With r2SCAN0, we obtain for yttrium hafnium oxide (YHf7O16) [Fm-3m] a density of 10.12 g/cm³ and an energy above competing phases of 151 meV/atom.

With r2SCAN+rVV10, we obtain for intermetallic Cu4Zn3Ga2 [R-3m] a density of 8.11 g/cm³, an energy above competing phases of 25 meV/atom, a cohesive energy of 3.17 eV/atom and a states at Fermi level of 0.25 per eV per atom.